DFT results

Ba5SrTi4O14 [Amm2] was studied in HSE, where its average distance from Ba to its 9 nearest neighbors equals 2.791 Å.
Within r²SCAN, BaCa7Pb16 [Pm] is found to have an average distance from Ba to its 9 nearest neighbors of 3.575 Å and an average distance from Ca to its 9 nearest neighbors of 3.464 Å.